Calculated properties

* gaseous InCl2(Me-amd), name: dichloro(N,N'-dimethylacetamidinato)indium: G0W0@ωB97X-D3(BJ)//ωB97X-D3(BJ) (remark: not checked against measurements) electron binding energy of occupied level 2, numbered downward from the highest with degenerate levels taken together 10.8 eV, electron binding energy of occupied level 3, numbered downward from the highest with degenerate levels taken together 11.0 eV, electron binding energy of occupied level 4, numbered downward from the highest with degenerate levels taken together 11.7 eV, electron binding energy of occupied level 5, numbered downward from the highest with degenerate levels taken together 11.8 eV, electron binding energy of occupied level 6, numbered downward from the highest with degenerate levels taken together 12.6 eV, electron binding energy of occupied level 7, numbered downward from the highest with degenerate levels taken together 13.9 eV